First-principles data

DFT-r2SCAN predicts that Pt1 Se2 Ti6 (P-62m) has a reflectivity for light of wavelength 450 nm of 53 %, a reflectivity for light of wavelength 550 nm of 59 %, a reflectivity for light of wavelength 633 nm of 63 % and a reflectivity for light of wavelength 650 nm of 63 %.
DFT-r2SCAN gives Ni1 Ti2 Zn1 (P4/mmm) a reflectivity for light of wavelength 450 nm of 46 %, a reflectivity for light of wavelength 550 nm of 48 %, a reflectivity for light of wavelength 633 nm of 49 % and a reflectivity for light of wavelength 650 nm of 49 %.
DFT-r2SCAN gives C2 O6 Sr1 Tl1 (C2/c) a reflectivity for light of wavelength 450 nm of 11 %, a reflectivity for light of wavelength 550 nm of 5 %, a reflectivity for light of wavelength 633 nm of 11 % and a reflectivity for light of wavelength 650 nm of 11 %.
DFT-r2SCAN gives ordered Nb2Sn0.5Si0.5C (P-6m2) a reflectivity for light of wavelength 450 nm of 47 %, a reflectivity for light of wavelength 550 nm of 53 %, a reflectivity for light of wavelength 633 nm of 54 % and a reflectivity for light of wavelength 650 nm of 53 %.
DFT-r2SCAN gives Ca2 Pd2 Sr1 (P4/mbm) a reflectivity for light of wavelength 450 nm of 45 %, a reflectivity for light of wavelength 550 nm of 50 %, a reflectivity for light of wavelength 633 nm of 58 % and a reflectivity for light of wavelength 650 nm of 60 %.
DFT-r2SCAN predicts that Ag2 Ba1 Pd3 (P6/mmm) has a reflectivity for light of wavelength 450 nm of 51 %, a reflectivity for light of wavelength 550 nm of 54 %, a reflectivity for light of wavelength 633 nm of 57 % and a reflectivity for light of wavelength 650 nm of 56 %.
DFT-r2SCAN gives Ca4Ag3In (R-3m) a reflectivity for light of wavelength 450 nm of 42 %, a reflectivity for light of wavelength 550 nm of 39 %, a reflectivity for light of wavelength 633 nm of 68 % and a reflectivity for light of wavelength 650 nm of 71 %.
DFT-r2SCAN gives C2 Ga1 Mn4 Si1 (P-6m2) a reflectivity for light of wavelength 450 nm of 50 %, a reflectivity for light of wavelength 550 nm of 57 %, a reflectivity for light of wavelength 633 nm of 57 % and a reflectivity for light of wavelength 650 nm of 56 %.
DFT-r2SCAN gives CaSc2Rh3 (P4/mmm) a reflectivity for light of wavelength 450 nm of 30 %, a reflectivity for light of wavelength 550 nm of 50 %, a reflectivity for light of wavelength 633 nm of 60 % and a reflectivity for light of wavelength 650 nm of 61 %.
DFT-r2SCAN gives Ca2 Mg3 Y1 (P4/mmm) a reflectivity for light of wavelength 450 nm of 50 %, a reflectivity for light of wavelength 550 nm of 52 %, a reflectivity for light of wavelength 633 nm of 56 % and a reflectivity for light of wavelength 650 nm of 58 %.
DFT-r2SCAN gives Sr2RuPdN (P4/mmm) a reflectivity for light of wavelength 450 nm of 48 %, a reflectivity for light of wavelength 550 nm of 48 %, a reflectivity for light of wavelength 633 nm of 52 % and a reflectivity for light of wavelength 650 nm of 53 %.
DFT-r2SCAN predicts that Cu4 Sc1 (I4/m) has a reflectivity for light of wavelength 450 nm of 52 %, a reflectivity for light of wavelength 550 nm of 59 %, a reflectivity for light of wavelength 633 nm of 62 % and a reflectivity for light of wavelength 650 nm of 63 %.
DFT-r2SCAN gives CsNa2Ge17 (Fd-3m) a reflectivity for light of wavelength 450 nm of 48 %, a reflectivity for light of wavelength 550 nm of 41 %, a reflectivity for light of wavelength 633 nm of 32 % and a reflectivity for light of wavelength 650 nm of 30 %.
DFT-r2SCAN predicts that Y2B3C (Pmm2) has a reflectivity for light of wavelength 450 nm of 40 %, a reflectivity for light of wavelength 550 nm of 37 %, a reflectivity for light of wavelength 633 nm of 35 % and a reflectivity for light of wavelength 650 nm of 34 %.
r2SCAN+rVV10 predicts that Au2 Bi4 Sr1 (Cmmm) has a reflectivity for light of wavelength 450 nm of 53 %, a reflectivity for light of wavelength 550 nm of 64 %, a reflectivity for light of wavelength 633 nm of 69 % and a reflectivity for light of wavelength 650 nm of 70 %.
DFT-r2SCAN predicts that BaAu2Si2 (Fddd) has a reflectivity for light of wavelength 450 nm of 48 %, a reflectivity for light of wavelength 550 nm of 47 %, a reflectivity for light of wavelength 633 nm of 48 % and a reflectivity for light of wavelength 650 nm of 49 %.
DFT-r2SCAN gives Ca3 Cu4 Zn2 (C2/m) a reflectivity for light of wavelength 450 nm of 61 %, a reflectivity for light of wavelength 550 nm of 68 %, a reflectivity for light of wavelength 633 nm of 72 % and a reflectivity for light of wavelength 650 nm of 73 %.
DFT-r2SCAN gives AuZn8 (I4/mmm) a reflectivity for light of wavelength 450 nm of 81 %, a reflectivity for light of wavelength 550 nm of 89 %, a reflectivity for light of wavelength 633 nm of 90 % and a reflectivity for light of wavelength 650 nm of 90 %.
DFT-r2SCAN gives C15 UMn2 a reflectivity for light of wavelength 450 nm of 58 %, a reflectivity for light of wavelength 550 nm of 60 %, a reflectivity for light of wavelength 633 nm of 65 % and a reflectivity for light of wavelength 650 nm of 66 %.
DFT-r2SCAN gives Ta4CS5 (C2/m) a reflectivity for light of wavelength 450 nm of 44 %, a reflectivity for light of wavelength 550 nm of 46 %, a reflectivity for light of wavelength 633 nm of 46 % and a reflectivity for light of wavelength 650 nm of 46 %.
DFT-r2SCAN gives Au4 Mg1 Sc5 (P4/mmm) a reflectivity for light of wavelength 450 nm of 33 %, a reflectivity for light of wavelength 550 nm of 41 %, a reflectivity for light of wavelength 633 nm of 50 % and a reflectivity for light of wavelength 650 nm of 52 %.
DFT-r2SCAN gives Ir1 Pt1 Sc2 (P4/mmm) a reflectivity for light of wavelength 450 nm of 28 %, a reflectivity for light of wavelength 550 nm of 50 %, a reflectivity for light of wavelength 633 nm of 62 % and a reflectivity for light of wavelength 650 nm of 64 %.
DFT-r2SCAN predicts that ordered LaNi2Sb0.5P1.5 (P-4m2) has a reflectivity for light of wavelength 450 nm of 45 %, a reflectivity for light of wavelength 550 nm of 47 %, a reflectivity for light of wavelength 633 nm of 46 % and a reflectivity for light of wavelength 650 nm of 46 %.
DFT-r2SCAN gives Li2Au5Cd (I4/mmm) a reflectivity for light of wavelength 450 nm of 60 %, a reflectivity for light of wavelength 550 nm of 67 %, a reflectivity for light of wavelength 633 nm of 83 % and a reflectivity for light of wavelength 650 nm of 85 %.